| formula | symmetry | case | theory | result |
|---|---|---|---|---|
| SrMgCl4 | #166 | - | HSE06@PBE | calculated E_gap 5.09 eV |
| AsTaTe4 | #65 | under 2 GPa | PBE | a-axis length 9.563 angstrom; unit-cell edge length b 9.640 angstrom; unit cell dimension c 3.915 angstrom; mass density 7.052 g/cm³; average nearest-neighbor distance 2.765 angstrom; min. As–1NN distance 2.820 angstrom |